First-principles data

According to HSE06, AlN has a calculated Eg of 5.49 eV. As measured, AlN (P63mc) has a band gap of 6.2 eV (wurtzite, 300 K, direct).